RPBE//rev-vdW-DF2 predicts that the surface reaction CH<sub>3</sub>C(CH<sub>2</sub>)CH<sub>2</sub>(ads) → tmm(ads) + H(ads) on Cu(111) (tmm: trimethylenemethane) (remark: not checked against measurements) has a reaction energy E<sub>rxn</sub>, non-interacting separate adsorbates of 0.57 eV.